Simulation summary

ordered Hf<sub>0.6</sub>Zr<sub>0.4</sub>S<sub>0.2</sub>Se<sub>1.8</sub> in P3m1, no. 156, antimony substitutional on selenium (site 1 of 9), 1-in-36 replacement
functional: HSE06+D3(BJ)
computed occupied-unoccupied gap: 0.000 eV

ordered K<sub>0.5</sub>Rb<sub>0.5</sub>CdIrCl<sub>6</sub> in C2, no. 5
functional: r2SCAN
E<sub>form</sub>: -1.27 eV/atom

Nb<sub>3</sub>PdS<sub>6</sub> in R-3, no. 148
functional: HSE06
density of states within about 0.2 eV of the Fermi energy: 0.605 states/eV per atom

MnNaO<sub>6</sub>Si<sub>2</sub> clinopyroxene, neutral oxygen monovacancy (site 1 of 3), 40-atom simulation cell
functional: HLE16
net spin magnetization integrated over the cell: 18 μB
largest local magnetic moment (spin contribution): 4.574 μB

ordered Ba<sub>0.5</sub>Ca<sub>0.5</sub>RhGe in P4mm, no. 99, antimony substitutional on germanium (site 2 of 2), 1-in-8 replacement
functional: PBEsol
substitutional energy: 0.14 eV

MoN<sub>2</sub>Ti in P-3m1, no. 164, (10-10) slab, 4.9 Å thick film
functional: SevenNet-l3i5 (machine-learned potential)
γ<sub>surf</sub>: 1.07 J/m2

Cs2RuF2I2Br2 in Fmmm
functional: HSE06
average distance between each I atom and its closest neighbour: 2.715 angstrom

Ni<sub>3</sub>O<sub>6</sub>Pt in R3, no. 146, neutral copper interstitial, 40-atom simulation cell
functional: PBEsol
remark: doubtful: the cell isn't fully relaxed
computed occupied-unoccupied gap: 0.000 eV

hexagonal B<sub>2</sub>Mg, tantalum substitutional on magnesium, 1-in-18 replacement
functional: vdW-DF3-opt1
density of states within about 0.4 eV of the Fermi energy: 0.217 states/eV per atom

Mg<sub>2</sub>Pd<sub>4</sub>Sn<sub>3</sub>, film with its surfaces parallel to the (001) planes, ~9 Å slab cut parallel to the {0001} planes of the hexagonal parent structure
functional: r2SCAN
WF: 4.80 eV

GaPPt<sub>5</sub> in P4/mmm, no. 123, cadmium substitutional on gallium, 1-in-4 replacement
functional: PBEsol
density of states within about 0.4 eV of the Fermi energy: 0.255 states/eV per atom

Ag<sub>2</sub>GeS<sub>2</sub>Se in Cmc2<sub>1</sub>, no. 36, (100) slab, 5.9 Å thick film
functional: HSE06
computed lowest direct band-gap energy E<sub>dir</sub>: 2.541 eV